Compound	System	Functional	Remark	Initial-state adsorption energy E_ads (negative values indicate binding) [eV]	ΔE_rxn (separated reactants → separated products) [eV]
crystalline SiO₂ in the α-cristobalite form, (101) face, with 4.9 F atoms/nm²	ligand transfer F* + Al(CH3)2(OCH3) → OCH3* + AlF(CH3)2, which hands OCH3 to a top Si atom (originally bonded to 3 O and 1 F), 1.63 nm^2 surface supercell	r2SCAN+rVV10	not checked against measurements	-1.28	-0.32